DFT results

Calculations on indium-site platinum in ordered In0.75Al0.25As (space group P-43m, #215) (chemically ordered alloy) with r²SCAN+rVV10 yield a dNN(Pt–As) at q = +2 of 2.42 Å, an off-centre displacement of the Pt atom at charge +2 of 0.02 Å, a dNN(Pt–As) at q = 0 of 2.43 Å and an off-centre displacement of the Pt atom at charge 0 of 0.20 Å.